Co2Fe7 (P-31m)
functional: DFT-PBEsol
E_form: 0.07 eV per atom

Ti2RuAl (Immm)
functional: DFT-PBEsol
E_form: -0.50 eV per atom

1T-titanium diselenide
functional: HSE06+D3(BJ)
E_form: -1.29 eV per atom

Cu₂Ge₄Sb₅As (#8)
functional: PET-OMat-S (machine-learned potential)
E_form: 0.07 eV per atom

AuInTe₂ (#122)
functional: DFT-PBEsol
E_form: -0.17 eV per atom

KBiSn2O6 (P4mm)
functional: DFT-PBEsol
E_form: -1.57 eV per atom

MoW₂AlN₄ (#156)
functional: DFT-PBEsol
E_form: -0.49 eV per atom

Ag₄Cu₄BiSb₃ (#215)
functional: DFT-HSE06
E_form: 0.03 eV per atom

Ta₄W₅ (#164)
functional: TM
remark: doubtful: it includes the strain energy of another functional's geometry
E_form: -0.10 eV per atom

Li₂CdZnAs₂ (#160)
functional: DFT-HSE06
remark: doubtful: it includes the strain energy of another functional's geometry
E_form: -0.59 eV per atom

Hf₃S₂Se₃Te (#156)
functional: DFT (LDA)
E_form: -1.42 eV per atom

SrZn2Al2 (P4/mmm)
functional: DFT-r2SCAN
E_form: -0.30 eV per atom

Co₃Al₂Ge (#65)
functional: PET-OMat-S (machine-learned potential)
E_form: -0.43 eV per atom

YLaO₃ (#155)
functional: optB88-vdW
remark: doubtful: it includes the strain energy of another functional's geometry
E_form: -3.79 eV per atom

EuLaZn₃In (#156)
functional: DFT-r2SCAN
E_form: -0.42 eV per atom

HfTiGe2Si2 (C2)
functional: DFT-r2SCAN
E_form: -0.42 eV per atom

Zr₆NiIn₂ (#189)
functional: DFT (LDA)
remark: doubtful: it includes the strain energy of another functional's geometry
E_form: -0.28 eV per atom

NbTaC2 (P4mm)
functional: BEEF-vdW
E_form: -0.62 eV per atom

AlIn3Ga2As2P4 (C2)
functional: DFT-PBEsol
E_form: -0.29 eV per atom

CsAg2F3 (Immm)
functional: WC
E_form: -1.66 eV per atom

InB₄N₂As₃ (#160)
functional: DFT (LDA)
remark: doubtful: it includes the strain energy of another functional's geometry
E_form: -0.08 eV per atom

K₂LiYI₆ (#225)
functional: DFT-r2SCAN
E_form: -1.71 eV per atom

Sc2SnSi3O11 (P1)
functional: optB88-vdW
remark: doubtful: it includes the strain energy of another functional's geometry
E_form: -2.89 eV per atom

HfMn2Pt9 (P-3m1)
functional: DFT-r2SCAN
E_form: -0.73 eV per atom